α-cristobalite SiO2(101) with 4.9 single silanols per nm², reaction O-H* + SiHMe3 → O-SiMe3* + H2 (first ligand exchange), 1.63 nm² cell by HSE06-D3(BJ)//r2SCAN+rVV10 (remark: not checked against measurements) → E(pre-reaction complex) − E(surface) − E(gas-phase reactant) -0.49 eV, ΔE_rxn (separated reactants → separated products) -1.34 eV, net energy change for adsorption plus surface reaction, starting from separated reactants and excluding product desorption -1.42 eV, E_des of the gas-phase product 0.09 eV